{"formula": "monoclinic hafnium(IV) oxide", "sg": "P2_1/c, no. 14", "case": "F–F defect pair (F(O)–F(O)), charge -1, spin 1/2, on the O site with 3 Hf at a mean 2.08 Å and the O site with 3 Hf at a mean 2.08 Å, about C1 symmetry, nucleus: Hf with 5 O at 2.05 to 2.60 Å and 1 F at 2.23 Å, with the most spin", "xc": "r2SCAN on HSE06 geometries", "remark": "hardly checked against measurements for such a metal; the orbital term is left out, and may be large; the isotropic part lacks core polarization", "isotropic ¹⁷⁷Hf hyperfine coupling a [MHz]": 148, "axial ¹⁷⁷Hf hyperfine coupling b (A∥ = a + 2b) [MHz]": -5.02}
{"formula": "ordered Hf0.5Zr0.5O2", "sg": "Pc, no. 7", "case": "H–vacancy defect pair (H(i)–Vac(O)), polar orthorhombic phase, Hf and Zr in alternate (001) planes, charge -2, spin 1/2, on the O site with 1 Hf and 2 Zr at a mean 2.11 Å, about C1 symmetry, nucleus: Hf with 1 H at 2.02 Å and 6 O at 2.03 to 2.19 Å, 3.7 Å from the atom with the most spin", "xc": "DD-PBE0 on HSE06 geometries", "remark": "hardly checked against measurements for such a metal; the isotropic part lacks core polarization", "isotropic ¹⁷⁷Hf hyperfine coupling a [MHz]": 15.9, "axial ¹⁷⁷Hf hyperfine coupling b (A∥ = a + 2b) [MHz]": 1.48}